Computed values

Task: estimate the MACE-MPA-0 (machine-learned potential) result for orthorhombic VTaO₄ [Cmmm, no. 65].
Answer: V/N 11.6 Å³ per atom

Q: What does DFT (PBEsol) give for monoclinic NbAlO₄ (+1.2% uniaxial strain parallel to [100])?
A: The elastic strain energy is 1.056 meV per atom and the uniaxial stress σ (positive in tension) is 2.605 GPa.